Computed values

According to HSE06 hybrid DFT, a Cl_C-Ti_Si pair in 4H-carborundum [#186] (4H polytype, charge +2, spin 1/2, on the quasi-cubic site of C and the quasi-cubic site of Si, about Cs symmetry, nucleus: Si with 3 C at 1.82 to 1.83 Å and 1 Cl at 2.28 Å, 3.9 Å from the atom with the most spin, mean of 2 alike) (remark: the isotropic part lacks core polarization) has a ²⁹Si a_iso of -7.11 MHz and an axial spin-dipolar term b of the ²⁹Si A-tensor (A∥ = a_iso + 2b) of -0.89 MHz.